- SrGeSeO6 (space group P-31c): r2SCAN mean Bader basin volume (Sr) 17.4 Å³, mean Bader basin volume (Ge) 6.1 Å³, mean Bader basin volume (Se) 6.3 Å³, mean Bader basin volume (O) 13.9 Å³
- VRhPt2 (space group P4/mmm): r2SCAN mean Bader basin volume (V) 9.2 Å³, mean Bader basin volume (Rh) 14.6 Å³, mean Bader basin volume (Pt) 16.8 Å³
- CuAlCr4Te8 (space group F-43m): r²SCAN+rVV10 mean Bader basin volume (Cu) 17.4 Å³, mean Bader basin volume (Al) 8.7 Å³, mean Bader basin volume (Cr) 12.2 Å³, mean Bader basin volume (Te) 35.8 Å³
- LuPt2Be (space group Cmcm): r2SCAN mean Bader basin volume (Lu) 13.9 Å³, mean Bader basin volume (Pt) 24.8 Å³, mean Bader basin volume (Be) 2.1 Å³
- Ni4Zn (space group R-3m): r2SCAN mean Bader basin volume (Ni) 11.0 Å³, mean Bader basin volume (Zn) 11.0 Å³
- NaGeAs3 (space group P2_1/m): r²SCAN+rVV10 mean Bader basin volume (Na) 9.9 Å³, mean Bader basin volume (Ge) 26.2 Å³, mean Bader basin volume (As) 28.2 Å³
- Au4SiSb (space group P-1): r2SCAN mean Bader basin volume (Au) 21.6 Å³, mean Bader basin volume (Si) 11.7 Å³, mean Bader basin volume (Sb) 24.1 Å³
- CuAuTe4 (space group P2/c): r²SCAN+rVV10 mean Bader basin volume (Cu) 15.3 Å³, mean Bader basin volume (Au) 23.7 Å³, mean Bader basin volume (Te) 30.3 Å³
- RbTlHg2Cl6 (space group C2/c): r²SCAN+rVV10 mean Bader basin volume (Rb) 26.5 Å³, mean Bader basin volume (Tl) 29.2 Å³, mean Bader basin volume (Hg) 23.4 Å³, mean Bader basin volume (Cl) 31.3 Å³
- Ba5In3Ga2Sn (space group P-6m2): r2SCAN mean Bader basin volume (Ba) 31.8 Å³, mean Bader basin volume (In) 29.2 Å³, mean Bader basin volume (Ga) 33.5 Å³, mean Bader basin volume (Sn) 64.3 Å³
- Cs2Co3S4 (space group P63/mmc): r2SCAN mean Bader basin volume (Cs) 37.8 Å³, mean Bader basin volume (Co) 13.7 Å³, mean Bader basin volume (S) 26.2 Å³
- C3H9AlCl3P (space group P2_1/m): r²SCAN+rVV10 mean Bader basin volume (Al) 4.9 Å³, mean Bader basin volume (C) 13.1 Å³, mean Bader basin volume (P) 13.8 Å³, mean Bader basin volume (H) 6.6 Å³, mean Bader basin volume (Cl) 34.8 Å³
- C14H6Br4F4I2N6 (space group P-1): r²SCAN+rVV10 mean Bader basin volume (C) 8.6 Å³, mean Bader basin volume (H) 4.2 Å³, mean Bader basin volume (N) 15.4 Å³, mean Bader basin volume (I) 42.1 Å³, mean Bader basin volume (Br) 34.7 Å³, mean Bader basin volume (F) 15.1 Å³
- La2CuAuAl6 (space group P4mm): r2SCAN mean Bader basin volume (La) 22.8 Å³, mean Bader basin volume (Cu) 25.9 Å³, mean Bader basin volume (Au) 35.1 Å³, mean Bader basin volume (Al) 15.9 Å³
- KZr2F8 (space group C2/m): r2SCAN mean Bader basin volume (K) 17.0 Å³, mean Bader basin volume (Zr) 10.7 Å³, mean Bader basin volume (F) 12.5 Å³
- Ti5TaIn4 (space group P4/mmm): r2SCAN mean Bader basin volume (Ti) 13.6 Å³, mean Bader basin volume (Ta) 24.0 Å³, mean Bader basin volume (In) 24.5 Å³
- CuVF6 (space group I4/mmm): r2SCAN mean Bader basin volume (Cu) 8.9 Å³, mean Bader basin volume (V) 6.5 Å³, mean Bader basin volume (F) 14.9 Å³
- Nb4AuC2S (space group P-6m2): r2SCAN mean Bader basin volume (Nb) 12.5 Å³, mean Bader basin volume (Au) 23.7 Å³, mean Bader basin volume (C) 11.6 Å³, mean Bader basin volume (S) 18.2 Å³
- DyPdPb (space group P-62m): r2SCAN mean Bader basin volume (Dy) 17.4 Å³, mean Bader basin volume (Pd) 23.5 Å³, mean Bader basin volume (Pb) 26.5 Å³
- Zr4FeZn3 (space group P4/mmm): r2SCAN mean Bader basin volume (Zr) 16.2 Å³, mean Bader basin volume (Fe) 19.1 Å³, mean Bader basin volume (Zn) 19.8 Å³
- Co3Te2Se2 (space group C2/m): r2SCAN mean Bader basin volume (Co) 11.3 Å³, mean Bader basin volume (Te) 25.9 Å³, mean Bader basin volume (Se) 22.5 Å³
- Ti4Ga2CO (space group P-3m1): r2SCAN mean Bader basin volume (Ti) 10.1 Å³, mean Bader basin volume (Ga) 21.0 Å³, mean Bader basin volume (C) 12.6 Å³, mean Bader basin volume (O) 10.4 Å³
- BaHfSi2O7 (space group C2): r2SCAN mean Bader basin volume (Ba) 22.6 Å³, mean Bader basin volume (Hf) 10.4 Å³, mean Bader basin volume (Si) 2.9 Å³, mean Bader basin volume (O) 15.4 Å³
- K4NaHg3F12 (space group Im-3m): r2SCAN mean Bader basin volume (K) 22.1 Å³, mean Bader basin volume (Na) 7.8 Å³, mean Bader basin volume (Hg) 16.4 Å³, mean Bader basin volume (F) 17.1 Å³